Computed values

HCOOH/Ru(0001) precovered with dmpd at a density of 1.3 nm⁻² (1.59 nm² cell, dmpd: 2,4-dimethylpentadienyl) was studied in optB88-vdW//rev-vdW-DF2 (remark: the same calculation in rev-vdW-DF2 missed its lab check on clean surfaces), where its energy of adsorption (negative = exothermic) equals -0.91 eV.